Simulation summary

[HSE06 hybrid DFT] Ru2ScP2 in I4/mmm, (100) facet, 6.0 Å film (remark: doubtful: it includes the strain energy of another functional's geometry): surface energy = 2.2 J/m2
[HSE06 hybrid DFT] SrCa8Pd6 in R-3, (11-20) surface, 8.6 Å film (remark: doubtful: it includes the strain energy of another functional's geometry): surface energy = 0.7 J/m2